Zn4Pd (Cmmm, no. 65) / DFT (r2SCAN) / Bader volume averaged over Pd sites 17.1 Å^3 / Bader volume averaged over Zn sites 13.5 Å^3
Zn7Pt4Ba3 (C2/m, no. 12) / DFT (r2SCAN) / Bader volume averaged over Ba sites 27.2 Å^3 / Bader volume averaged over Pt sites 27.3 Å^3 / Bader volume averaged over Zn sites 16.9 Å^3
ZnGa2SeS3 (P1) / DFT (r2SCAN) / Bader volume averaged over Zn sites 13.6 Å^3 / Bader volume averaged over Ga sites 13.0 Å^3 / Bader volume averaged over Se sites 30.2 Å^3 / Bader volume averaged over S sites 27.5 Å^3
UBaKO4 (I4mm, no. 107) / r2SCAN+U / Bader volume averaged over K sites 20.0 Å^3 / Bader volume averaged over Ba sites 26.3 Å^3 / Bader volume averaged over U sites 15.1 Å^3 / Bader volume averaged over O sites 16.7 Å^3
MgK2RbCl5 (Immm, no. 71) / r2SCAN+rVV10 / Bader volume averaged over Rb sites 29.2 Å^3 / Bader volume averaged over K sites 21.0 Å^3 / Bader volume averaged over Mg sites 5.4 Å^3 / Bader volume averaged over Cl sites 33.7 Å^3
SrTl3Rb3Br8 (R-3m, no. 166) / r2SCAN+rVV10 / Bader volume averaged over Rb sites 29.1 Å^3 / Bader volume averaged over Tl sites 33.7 Å^3 / Bader volume averaged over Sr sites 19.4 Å^3 / Bader volume averaged over Br sites 43.5 Å^3
Zn3Rh4V (Pmmm, no. 47) / DFT (r2SCAN) / Bader volume averaged over V sites 8.9 Å^3 / Bader volume averaged over Rh sites 16.5 Å^3 / Bader volume averaged over Zn sites 10.7 Å^3
C18H12Cl3OP (P-1, no. 2) / r2SCAN+rVV10 / Bader volume averaged over C sites 11.3 Å^3 / Bader volume averaged over H sites 6.2 Å^3 / Bader volume averaged over P sites 5.0 Å^3 / Bader volume averaged over O sites 18.8 Å^3 / Bader volume averaged over Cl sites 30.5 Å^3
PdTeS (C2/m, no. 12) / DFT (r2SCAN) / Bader volume averaged over Pd sites 17.3 Å^3 / Bader volume averaged over Te sites 28.4 Å^3 / Bader volume averaged over S sites 22.0 Å^3
RuY3Ge3 (C2/m, no. 12) / DFT (r2SCAN) / Bader volume averaged over Y sites 16.6 Å^3 / Bader volume averaged over Ru sites 22.0 Å^3 / Bader volume averaged over Ge sites 25.6 Å^3
BiPd9Ti2 (P4/mmm, no. 123) / DFT (r2SCAN) / Bader volume averaged over Ti sites 9.6 Å^3 / Bader volume averaged over Pd sites 16.5 Å^3 / Bader volume averaged over Bi sites 19.0 Å^3
Zn2CuCa (R3m, no. 160) / DFT (r2SCAN) / Bader volume averaged over Ca sites 15.8 Å^3 / Bader volume averaged over Cu sites 20.5 Å^3 / Bader volume averaged over Zn sites 21.2 Å^3
La2MnScSe6 (P21/c) / r2SCAN+rVV10 / Bader volume averaged over La sites 21.3 Å^3 / Bader volume averaged over Mn sites 11.3 Å^3 / Bader volume averaged over Sc sites 10.6 Å^3 / Bader volume averaged over Se sites 30.4 Å^3
AlIr5Zr2B2 (P4/mbm, no. 127) / DFT (r2SCAN) / Bader volume averaged over Zr sites 11.7 Å^3 / Bader volume averaged over Ir sites 19.0 Å^3 / Bader volume averaged over Al sites 5.1 Å^3 / Bader volume averaged over B sites 6.9 Å^3
Ag3BiSe3 (R3c) / r2SCAN+rVV10 / Bader volume averaged over Ag sites 20.7 Å^3 / Bader volume averaged over Bi sites 25.8 Å^3 / Bader volume averaged over Se sites 26.7 Å^3
Au14CuMg (P4/mmm, no. 123) / DFT (r2SCAN) / Bader volume averaged over Mg sites 5.5 Å^3 / Bader volume averaged over Cu sites 11.7 Å^3 / Bader volume averaged over Au sites 18.3 Å^3
washing soda (Na2CO3·10H2O) / r2SCAN+rVV10 / Bader volume averaged over Na sites 8.5 Å^3 / Bader volume averaged over H sites 1.8 Å^3 / Bader volume averaged over C sites 3.2 Å^3 / Bader volume averaged over O sites 18.6 Å^3
K2InNpO6 (Fm-3m) / DFT (r2SCAN) / Bader volume averaged over K sites 17.4 Å^3 / Bader volume averaged over In sites 11.6 Å^3 / Bader volume averaged over Np sites 12.9 Å^3 / Bader volume averaged over O sites 14.3 Å^3
Co3Na5F12 (P-62m, no. 189) / r2SCAN+U / Bader volume averaged over Na sites 8.0 Å^3 / Bader volume averaged over Co sites 8.6 Å^3 / Bader volume averaged over F sites 14.1 Å^3
Re2NaK3O9 (P63/mmc, no. 194) / DFT (r2SCAN) / Bader volume averaged over K sites 19.1 Å^3 / Bader volume averaged over Na sites 7.8 Å^3 / Bader volume averaged over Re sites 8.9 Å^3 / Bader volume averaged over O sites 15.6 Å^3
AgBiO2 (P63/mmc) / DFT (r2SCAN) / Bader volume averaged over Ag sites 25.8 Å^3 / Bader volume averaged over Bi sites 18.5 Å^3 / Bader volume averaged over O sites 14.6 Å^3
SnMgLa2N (P4/mmm, no. 123) / DFT (r2SCAN) / Bader volume averaged over La sites 23.3 Å^3 / Bader volume averaged over Mg sites 8.8 Å^3 / Bader volume averaged over Sn sites 45.5 Å^3 / Bader volume averaged over N sites 18.3 Å^3
MnPd5Au6 (Cmmm) / DFT (r2SCAN) / Bader volume averaged over Mn sites 10.8 Å^3 / Bader volume averaged over Pd sites 15.4 Å^3 / Bader volume averaged over Au sites 17.7 Å^3
Cs3NaSi4 (Cmcm) / DFT (r2SCAN) / Bader volume averaged over Cs sites 40.7 Å^3 / Bader volume averaged over Na sites 10.6 Å^3 / Bader volume averaged over Si sites 36.9 Å^3
zirconium monogermanide (ZrGe) (Cmcm, no. 63) / DFT (r2SCAN) / Bader volume averaged over Zr sites 15.6 Å^3 / Bader volume averaged over Ge sites 21.9 Å^3
Ag2MnHCl6 (Pnnm) / r2SCAN+U / Bader volume averaged over Ag sites 19.1 Å^3 / Bader volume averaged over Mn sites 11.1 Å^3 / Bader volume averaged over H sites 2.7 Å^3 / Bader volume averaged over Cl sites 27.7 Å^3
ZrRhPdZn (I-4m2) / DFT (r2SCAN) / Bader volume averaged over Zr sites 12.6 Å^3 / Bader volume averaged over Rh sites 19.0 Å^3 / Bader volume averaged over Pd sites 18.3 Å^3 / Bader volume averaged over Zn sites 12.9 Å^3
ZnSr2AsP (P21/m, no. 11) / r2SCAN+rVV10 / Bader volume averaged over Sr sites 20.7 Å^3 / Bader volume averaged over Zn sites 19.6 Å^3 / Bader volume averaged over As sites 41.5 Å^3 / Bader volume averaged over P sites 34.4 Å^3
Rb2PbC2O6 (R-3m, no. 166) / DFT (r2SCAN) / Bader volume averaged over Rb sites 24.4 Å^3 / Bader volume averaged over Pb sites 22.8 Å^3 / Bader volume averaged over C sites 3.6 Å^3 / Bader volume averaged over O sites 16.4 Å^3
AuLa2Ge (P21/m, no. 11) / DFT (r2SCAN) / Bader volume averaged over La sites 24.5 Å^3 / Bader volume averaged over Au sites 31.6 Å^3 / Bader volume averaged over Ge sites 31.1 Å^3
Pt12AgZn3 (P4/mmm) / DFT (r2SCAN) / Bader volume averaged over Pt sites 16.5 Å^3 / Bader volume averaged over Ag sites 13.3 Å^3 / Bader volume averaged over Zn sites 9.7 Å^3
Ga2Cu3Ca2 (C2/m, no. 12) / DFT (r2SCAN) / Bader volume averaged over Ca sites 14.9 Å^3 / Bader volume averaged over Cu sites 19.6 Å^3 / Bader volume averaged over Ga sites 21.9 Å^3